Simulation summary

the gas-phase dissociative ionization e⁻ + AlMe2(NC4H8) → AlMe2 + NC4H8⁺ (rearranged) + 2 e⁻ (ligand: pyrrolidino) was studied in ωB97M-V//ωB97X-D3(BJ) (remark: not checked against measurements), where its E$_{th}$ (thermochemical, 0 K) equals 9.30 eV.